Calculations on the (011) surface of K$_2$In$_2$B$_2$P$_4$O$_{16}$(OH)$_2$ in P-1 (O termination above K, from the bulk band edges) with hybrid DFT (HSE06) yield an E$_{vac}$ − E$_{CBM}$ of 1.8 eV.

Calculations on manganese incorporated on the thorium sublattice (MnTh) in ThNBr in P4/nmm with r2SCAN+rVV10 with HSE06 band edges (remark: further charges may be stable) yield a (-/2-) CTL above the VBM of 2.84 eV and a (-/2-) CTL below the CBM of 0.79 eV.